According to r²SCAN + Kubo-Greenwood on PBEsol geometries, non-crystalline Nb3Al (melt-quenched, frozen ions) (remark: this method missed its lab check on glasses; not fully relaxed; a learned potential made the glass) has a ρ(T → 0) of 129 uOhm cm.